Calculated properties

Within r²SCAN, PdRhO₂ [P6₃/mmc, No. 194] is found to have a minimum plasma energy ħω_p over all directions of 0.36 eV, a maximum directional plasma frequency ωp,max of 4.06 eV, an rms group velocity of electrons at the Fermi energy of 5.82 10⁵ m/s, a product of bulk resistivity and electron mean free path of 25.9 10⁻¹⁶ Ω m², a minimum ρλ over the transport axes of 17.3 10⁻¹⁶ Ω m² and a current spin polarization P (majority minus minority) of 0.0 %.

CoNiP [P4/nmm] was studied in r²SCAN, where its minimum plasma energy ħω_p over all directions equals 2.58 eV, its maximum directional plasma frequency ωp,max equals 3.00 eV, its rms group velocity of electrons at the Fermi energy equals 3.68 10⁵ m/s, its product of bulk resistivity and electron mean free path equals 23.7 10⁻¹⁶ Ω m², its minimum ρλ over the transport axes equals 20.7 10⁻¹⁶ Ω m² and its ρ × λ (worst-case axis) equals 33.3 10⁻¹⁶ Ω m².

Within r²SCAN, RaSn₃ [P6₃/mmc, No. 194] is found to have a minimum plasma energy ħω_p over all directions of 2.39 eV, a maximum directional plasma frequency ωp,max of 8.05 eV, an rms group velocity of electrons at the Fermi energy of 8.82 10⁵ m/s, a product of bulk resistivity and electron mean free path of 18.9 10⁻¹⁶ Ω m², a minimum ρλ over the transport axes of 8.1 10⁻¹⁶ Ω m² and a ρ × λ (worst-case axis) of 55.6 10⁻¹⁶ Ω m².

Within GGA-PBEsol, TiNi₃P₂ [Pmn2₁, No. 31] is found to have a minimum plasma energy ħω_p over all directions of 2.43 eV, a maximum directional plasma frequency ωp,max of 3.12 eV, an rms group velocity of electrons at the Fermi energy of 2.15 10⁵ m/s, a product of bulk resistivity and electron mean free path of 14.1 10⁻¹⁶ Ω m², a minimum ρλ over the transport axes of 12.7 10⁻¹⁶ Ω m² and a ρ × λ (worst-case axis) of 18.1 10⁻¹⁶ Ω m².

Pa₂Ga [I4/mcm, No. 140] was studied in GGA-PBE, where its minimum plasma energy ħω_p over all directions equals 3.10 eV, its maximum directional plasma frequency ωp,max equals 4.29 eV, its rms group velocity of electrons at the Fermi energy equals 2.17 10⁵ m/s, its product of bulk resistivity and electron mean free path equals 9.6 10⁻¹⁶ Ω m², its minimum ρλ over the transport axes equals 7.1 10⁻¹⁶ Ω m² and its ρ × λ (worst-case axis) equals 11.6 10⁻¹⁶ Ω m².

Hf3Ir [I-42m] was studied in GGA-PBEsol, where its minimum plasma energy ħω_p over all directions equals 1.67 eV, its maximum directional plasma frequency ωp,max equals 2.35 eV, its rms group velocity of electrons at the Fermi energy equals 1.58 10⁵ m/s, its product of bulk resistivity and electron mean free path equals 23.0 10⁻¹⁶ Ω m², its minimum ρλ over the transport axes equals 15.7 10⁻¹⁶ Ω m² and its ρ × λ (worst-case axis) equals 29.8 10⁻¹⁶ Ω m².

Within r²SCAN, Ni₃CdSnS₂ [R3̄m, No. 166] is found to have a minimum plasma energy ħω_p over all directions of 1.37 eV, a maximum directional plasma frequency ωp,max of 2.57 eV, an rms group velocity of electrons at the Fermi energy of 2.67 10⁵ m/s, a product of bulk resistivity and electron mean free path of 30.4 10⁻¹⁶ Ω m², a minimum ρλ over the transport axes of 23.7 10⁻¹⁶ Ω m² and a ρ × λ (worst-case axis) of 71.1 10⁻¹⁶ Ω m².

CaZn₂ [P6/mmm, No. 191] was studied in r²SCAN, where its minimum plasma energy ħω_p over all directions equals 6.29 eV, its maximum directional plasma frequency ωp,max equals 6.52 eV, its rms group velocity of electrons at the Fermi energy equals 7.26 10⁵ m/s, its product of bulk resistivity and electron mean free path equals 9.3 10⁻¹⁶ Ω m², its minimum ρλ over the transport axes equals 8.8 10⁻¹⁶ Ω m² and its ρ × λ (worst-case axis) equals 10.6 10⁻¹⁶ Ω m².

KNaBi2 [P4/mmm] was studied in r²SCAN+rVV10, where its minimum plasma energy ħω_p over all directions equals 1.94 eV, its maximum directional plasma frequency ωp,max equals 8.06 eV, its rms group velocity of electrons at the Fermi energy equals 12.31 10⁵ m/s, its product of bulk resistivity and electron mean free path equals 15.3 10⁻¹⁶ Ω m², its minimum ρλ over the transport axes equals 10.9 10⁻¹⁶ Ω m² and its ρ × λ (worst-case axis) equals 74.0 10⁻¹⁶ Ω m².

PrPt₄B [P6/mmm, No. 191] was studied in GGA-PBEsol, where its minimum plasma energy ħω_p over all directions equals 2.70 eV, its maximum directional plasma frequency ωp,max equals 5.42 eV, its rms group velocity of electrons at the Fermi energy equals 5.47 10⁵ m/s, its product of bulk resistivity and electron mean free path equals 19.9 10⁻¹⁶ Ω m², its minimum ρλ over the transport axes equals 11.0 10⁻¹⁶ Ω m² and its ρ × λ (worst-case axis) equals 33.5 10⁻¹⁶ Ω m².

RuCuBe₂ [P4/mmm, No. 123] was studied in r²SCAN, where its minimum plasma energy ħω_p over all directions equals 4.84 eV, its maximum directional plasma frequency ωp,max equals 6.35 eV, its rms group velocity of electrons at the Fermi energy equals 6.79 10⁵ m/s, its product of bulk resistivity and electron mean free path equals 9.8 10⁻¹⁶ Ω m², its minimum ρλ over the transport axes equals 8.3 10⁻¹⁶ Ω m² and its ρ × λ (worst-case axis) equals 14.9 10⁻¹⁶ Ω m².

ZrCuSiAs [P4/nmm, No. 129] was studied in r²SCAN, where its minimum plasma energy ħω_p over all directions equals 2.09 eV, its maximum directional plasma frequency ωp,max equals 3.81 eV, its rms group velocity of electrons at the Fermi energy equals 6.81 10⁵ m/s, its product of bulk resistivity and electron mean free path equals 31.6 10⁻¹⁶ Ω m², its minimum ρλ over the transport axes equals 25.3 10⁻¹⁶ Ω m² and its ρ × λ (worst-case axis) equals 62.1 10⁻¹⁶ Ω m².

Within r²SCAN, KRhGe [P4/nmm, No. 129] is found to have a minimum plasma energy ħω_p over all directions of 0.11 eV, a maximum directional plasma frequency ωp,max of 2.26 eV, an rms group velocity of electrons at the Fermi energy of 4.70 10⁵ m/s, a product of bulk resistivity and electron mean free path of 68.8 10⁻¹⁶ Ω m², a minimum ρλ over the transport axes of 45.9 10⁻¹⁶ Ω m² and a current spin polarization P (majority minus minority) of 0.0 %.

ScNi [Pm3̄m, No. 221] was studied in GGA-PBE, where its minimum plasma energy ħω_p over all directions equals 6.26 eV, its maximum directional plasma frequency ωp,max equals 6.26 eV, its rms group velocity of electrons at the Fermi energy equals 5.81 10⁵ m/s, its product of bulk resistivity and electron mean free path equals 7.3 10⁻¹⁶ Ω m², its minimum ρλ over the transport axes equals 7.3 10⁻¹⁶ Ω m² and its ρ × λ (worst-case axis) equals 7.3 10⁻¹⁶ Ω m².

Ti7Ru4Cu4 [I4/mmm] was studied in GGA-PBE, where its minimum plasma energy ħω_p over all directions equals 0.97 eV, its maximum directional plasma frequency ωp,max equals 3.47 eV, its rms group velocity of electrons at the Fermi energy equals 3.30 10⁵ m/s, its product of bulk resistivity and electron mean free path equals 21.0 10⁻¹⁶ Ω m², its minimum ρλ over the transport axes equals 14.6 10⁻¹⁶ Ω m² and its ρ × λ (worst-case axis) equals 166.2 10⁻¹⁶ Ω m².

MgCd [Pmma] was studied in r²SCAN, where its minimum plasma energy ħω_p over all directions equals 6.12 eV, its maximum directional plasma frequency ωp,max equals 7.34 eV, its rms group velocity of electrons at the Fermi energy equals 11.59 10⁵ m/s, its product of bulk resistivity and electron mean free path equals 13.2 10⁻¹⁶ Ω m², its minimum ρλ over the transport axes equals 11.5 10⁻¹⁶ Ω m² and its ρ × λ (worst-case axis) equals 15.4 10⁻¹⁶ Ω m².